formula	symmetry	case	experiment	method	remark	formation energy [eV/atom]
ordered In0.5Ga0.5AlO3	R32	R32 ordering, 0% unlike pairs	-	PBEsol+D3(BJ)	doubtful: it includes the strain energy of another functional's geometry	-2.45
intermetallic Co2PtCu	Cm	-	-	MACE-MPA-0 (machine-learned potential)	-	0.01
WN (tungsten nitride)	P6_3/mmc	-	WN (phase not stated): formation enthalpy -24 kJ/mol	PBE	-	-0.19
CoPtSi2 (cobalt platinum silicide)	Pm	-	-	PET-OMat-S (machine-learned potential)	-	-0.61
In2Al5Sb7 (indium aluminum antimonide)	I-4m2	-	-	PBE+D3	doubtful: it includes the strain energy of another functional's geometry	-0.14
TaNb2Si6 (tantalum niobium silicide)	C222	-	-	r2SCAN+rVV10	doubtful: it includes the strain energy of another functional's geometry	-0.53
WReSe4 (tungsten rhenium selenide)	Pm	-	-	PBE+rVV10L	doubtful: it includes the strain energy of another functional's geometry	-0.37
NaCuCl2 (sodium copper chloride)	P3m1	-	-	PBE	-	-1.07